First-principles data

| Compound | System | Theory | Remark | Lower limit of log10(uptake rate on oxidized W / uptake rate on SiO$_{2}$) at 150 °C | Lower limit of log10(uptake rate on oxidized W / uptake rate on SiO$_{2}$) at 250 °C | Upper end of the estimated range of log10 of the oxidized W to SiO$_{2}$ uptake rate ratio at 150 °C | Upper end of the estimated range of log10 of the oxidized W to SiO$_{2}$ uptake rate ratio at 250 °C |
|---|---|---|---|---|---|---|---|
| natively oxidised tungsten (modelled by amorphous WO$_{3}$ with 4.1 OH per square nanometre) against amorphous SiO$_{2}$ with 4.1 OH per square nanometre | initial uptake of bis(cyclopentadienyl)dihydridomolybdenum with no inhibitor, precursor at 10 Pa | transition-state theory on r2SCAN+rVV10 (no better than guessing on published processes) | this method missed its lab check on sticking probabilities; first steps on ideal surfaces, not a film's selectivity; one patch of a glass that a learned potential made; the limits are for a further step that takes 1 s or no time; the slab has a lower form; this approach missed its lab check on selectivity; uptake on SiO2 may be too high | -6.6 | -0.6 | 7.5 | 1.6 |